First-principles data

With HSE06 hybrid DFT, we obtain for HfO$_2$ (polar orthorhombic Pca2₁) doped with Bi on 6.25% of the cation sublattice and charge-balanced by vacancies on 1.56% of O sites (unstressed, disorder represented by a single Hf$_{30}$Bi$_2$O$_{63}$ quasirandom cell) (remark: not checked against measurements) a unit-cell parameter a of 5.281 Å, a b of 5.052 Å and a c lattice parameter of 5.095 Å.

Calculations on the first transition state in the aqueous cleavage of the B-O bond of [B(OH)F2-OSiH3]⁻ (a cluster model of borosilicate glass) by HF2⁻ (3 further explicit waters, etchant at 1 mol/L, dissociative path; at this point: B-O breaks and H transfer) with B3LYP-D4/C-PCM (remark: continuum solvation is poor at so high a charge) yield an internuclear distance of the scissile B–O bond to the leaving group of 2.264 Å and a magnitude of the imaginary frequency ν‡ of 77 cm-1.

Calculations on a substitutional boron impurity at the arsenic site in zinc-blende indium(III) arsenide (q = -2, defect density 1×10²⁰ cm⁻³, RTA at 300 K, without phonon-carrier scattering) with HSE06 (partly with r2SCAN force constants) + T-matrix and Boltzmann transport (remark: the same calculation in r2SCAN missed its lab check on dopants that give free carriers; the defect's scattering is probably a little low) yield a phonon frequency at 50% cumulative lattice thermal conductivity of 1.0 THz and a phonon MFP Λ at κ$_{cum}$/κ$_L$ = 50% of 470 nm.

With PBE0-D3(BJ)//ωB97X-D3(BJ), we obtain for Ta(SH)$_3$ → Ta(SH)$_2$ + SH (gas phase) (remark: not checked against measurements; a ground state's spin is unsure; the neutral has a lower form) a BDE at 0 K of 3.88 eV.

Calculations on gaseous BH3(NH3) (name: amminetrihydridoboron) with binary-encounter-Bethe (BEB) theory on Hartree-Fock orbitals with an ωB97M-V threshold (remark: not checked against measurements) yield a total electron-impact ionization cross section at 100 eV of 6.25 Å², a total electron-impact ionization cross section at 200 eV of 4.83 Å², a total electron-impact ionization cross section at 500 eV of 2.78 Å² and a total electron-impact ionization cross section at 1000 eV of 1.68 Å².

Calculations on 3C-SiC (space group F-43m) doped with 3.0×10²¹ cm⁻³ Al occupying 6.25% of the Si sites (periodic neutral impurities, r2SCAN lattice of the undoped host) with r2SCAN meta-GGA (remark: the same calculation in HSE06 missed its lab check) yield an effect of spin-orbit interaction on the optical effective mass m*$_{opt}$ (pure host, rigid bands, equal hole count) of 0.0 %.

With rev-vdW-DF2, we obtain for AlMe3 adsorbed on bare Ni(100) (coverage 1.04 per nm², reacted: split into AlCH3 (on Ni) and 2 × CH3 (on Ni), 2 Al-C bonds opened) (remark: the same calculation in r2SCAN+rVV10 missed its lab check; counts from the monomer, though the vapour can be largely dimers; other products may be lower) a reactive adsorption energy from the gas (negative if exothermic) of -2.28 eV.

Calculations on a missing C atom near the interface of SiO$_2$ on the polar faces of 4H-SiC (3.8 Å from the SiO$_2$/4H-SiC(0001) Si-face interface (interface 1), on the 4H-SiC side) with TASK (remark: one site in one model; shallow levels aren't counted) yield a trap charge state in equilibrium with E$_F$ at E$_v$ of 4H-SiC of 2 e and a stable charge q for a Fermi energy at the 4H-SiC conduction-band edge of -2 e.

With RPBE ΔSCF on r2SCAN+rVV10 geometries, we obtain for a C atom (in CH3Al; bonded to 3 H and Al) of the adsorbed product of the step AlMe2* → AlMe* + Me* (earlier: AlMe3 monomer dissociates at its bond to Me) on adsorbate-free Mo(110) (at a coverage of 0.89/nm²) (remark: its lab check passed, but had no case like this; the product may have lower forms; a charge-transfer final state, so the main line may lie higher) a BE(C 1s) relative to the Fermi edge with single-line experimental calibration of 283.62 eV.

With ωB97M-V//ωB97X-D3(BJ), we obtain for gaseous SnCl(NMe2)2 (name: chlorobis(dimethylamido)tin) (remark: a ground state's spin is unsure; spin-contaminated) a cation relaxation energy (E$_{relaxed}$ − E$_{neutral}$ geometry) of -0.50 eV.

Calculations on SiH$_3$F* dissociation to SiH$_3$* + F* over the Ru/Si-terminated CsCl-type RuSi(110) slab with harmonic transition-state theory on rev-vdW-DF2 (remark: this method missed its lab check on barriers; it probably has a faster way to split) yield a log10 of the forward rate coefficient in s⁻¹ at 200 °C of 2.0, a log10 of the forward rate coefficient in s⁻¹ at 300 °C of 3.8, a log10 of the forward rate coefficient in s⁻¹ at 400 °C of 5.1, a log10 of the reverse rate constant in s⁻¹ at 300 °C, per site at unit coverages of 9.0 and a log₁₀ of the surface reaction probability per collision from the gas phase at 300 °C of 0.0.

With ωB97X-D3(BJ), we obtain for the HfHF$_3$···SiHCl$_2$F product complex formed by gas-phase ligand exchange between HfF$_4$ and SiH$_2$Cl$_2$ (spin multiplicity 1) a Hf–F distance (bond broken in the reaction) of 2.42 Å, a Hf-F Mayer bond order (bond broken by the reaction) of 0.15, a Si–H distance (bond broken in the reaction) of 2.84 Å, a Si-H Mayer bond order (bond broken by the reaction) of 0.03, a r_Hf–H (bond formed during the reaction) of 1.86 Å and a hafnium-hydrogen bond order from Mayer analysis for the bond that the reaction forms of 0.94.

Calculations on the reaction SiH3N(CH3)2* → SiH2N(CH3)2* + H* on Si-terminated HfSi(210) (axes b < c < a) with harmonic transition-state theory on rev-vdW-DF2 (remark: this method missed its lab check on barriers) yield a log10 of the forward rate coefficient in s⁻¹ at 200 °C of 12.8, a log10 of the forward rate coefficient in s⁻¹ at 300 °C of 12.9, a log10 of the forward rate coefficient in s⁻¹ at 400 °C of 12.9, a log10 of the reverse rate constant in s⁻¹ at 300 °C, per site at unit coverages of 10.4 and a log₁₀ of the surface reaction probability per collision from the gas phase at 300 °C of 0.0.

Calculations on inward diffusive transport of H at the mixed Al–Sc termination of Al$_3$Sc(111) (the most weakly bound atom of an adsorbed layer of 10.3 H atoms/nm² (9 per cell), with the others left on the surface, from its most stable site on the surface to that up to 2.15 Å deep, no tunneling) with r2SCAN+rVV10 + harmonic transition-state theory on rescaled rev-vdW-DF2 geometries and vibrations (remark: not checked against measurements; the saddle leads to a state with another adatom moved) yield a log₁₀ k (T = 200 °C, k in s⁻¹) of 5.0, a log₁₀ k (T = 300 °C, k in s⁻¹) of 6.4 and a log₁₀ k (T = 400 °C, k in s⁻¹) of 7.4.

Calculations on P in place of one Si atom 0.6 Å below the Ni-terminated δ-Ni2Si(100) surface (axes b < a < c) with rev-vdW-DF2 (remark: this method missed its lab check on pure metals; the clean slab may be magnetic) yield a ΔE$_{sub}$ (P from PH$_3$(g) − 3/2 H$_2$(g), Si to Si(s)) of -0.79 eV.

Calculations on the gas-phase reaction [La(NEtMe)3]2 → 2 La(NEtMe)3 with PBE0-D3(BJ) (remark: not checked against measurements) yield a dissociation enthalpy at 298 K of 202.8 kJ/mol and an entropy of reaction at 298 K and 1 bar of 205 J/(mol K).